Computed values

Within HSE06 + SOC, the GaAs/Al0.4375Ga0.5625As0.375P0.625 heterojunction (substrate: GaAs(001)) is found to have a barrier height for electrons going from GaAs to Al0.4375Ga0.5625As0.375P0.625 of 0.103 eV, a barrier height for holes going from GaAs to Al0.4375Ga0.5625As0.375P0.625 of 0.425 eV, a calculated band gap E_g of GaAs of 1.304 eV and a calculated band gap E_g of Al0.4375Ga0.5625As0.375P0.625 of 1.832 eV.

β-Al1.5In0.25Ga0.25O3/β-AlIn0.5Ga0.5O3 on β-AlIn0.5Ga0.5O3(010) was studied in a dielectric-dependent hybrid + SOC, where its barrier height for electrons going from β-Al1.5In0.25Ga0.25O3 to β-AlIn0.5Ga0.5O3 equals -0.833 eV, its calculated band gap E_g of β-Al1.5In0.25Ga0.25O3 equals 6.078 eV and its calculated band gap E_g of β-AlIn0.5Ga0.5O3 equals 5.136 eV.